DFT results

amorphous In-Ga-Zn oxide (In:Ga:Zn = 4:2:3), In atom (bonded to 4 O; 3.37 Å from the defect) at an O vacancy (charge 0; the missing O was bonded to 2 In and 2 Zn; nearest metals In at 1.7 Å, In at 2.2 Å, Zn at 2.2 Å, Zn at 2.6 Å and In at 3.4 Å); DFT (r2SCAN) (remark: not checked against measurements; a learned potential made the glass; with the core hole its sign may differ); initial-state chemical shift of the In 1s binding energy from its mean in the defect-free film -0.25 eV; initial-state In 1s core-level binding energy shift relative to the same atom in the defect-free structure 0.03 eV
InGaZnO₄ (amorphous, 6.9 surface OH per nm²), C atom (in CH3Al; bonded to 3 H and Al) of the adsorbed product of the step O-H* + O-AlMe2* → (O)2AlMe* + CH4 (earlier: AlMe3 monomer binds at O-H and loses Me as CH4), adsorbed at a surface density of 0.86 × 10¹⁴ per cm²; PBEsol ΔSCF on r2SCAN+rVV10 geometries (remark: not checked against measurements; one small patch, and a learned potential made the glass; the surface is metastable, as it has a lower form; the product may have lower forms); ΔBE(C 1s) vs. C bonded to 3 H and Al in AlMe3(g) -1.57 eV